Task: estimate the r2SCAN+rVV10 result for AlAgTeSe [No. 9].
Answer: ratio of bulk to shear moduli (K/G) 3.25, compressional wave velocity 3.86 km/s, transverse acoustic velocity 1.80 km/s, average elastic wave velocity v<sub>m</sub> 2.03 km/s, Debye temperature (Θ<sub>D</sub>) 201 K and minimum lattice thermal conductivity 0.46 W/m-K

Q: What does r²SCAN give for TbB3O6 [Pbcn]?
A: The energy separation between the two highest valence bands is 0.00 eV.

Q: What does r²SCAN give for Au<sub>4</sub>Ag<sub>4</sub>Cu [No. 139]?
A: The ε′(633 nm) is -14 and the absorptive part ε<sub>2</sub> of the complex permittivity for 633 nm light is 2.6.

Task: estimate the r2SCAN+rVV10 result for NaRb<sub>3</sub>Se<sub>2</sub> [No. 72].
Answer: formation energy from the elements -1.25 eV per atom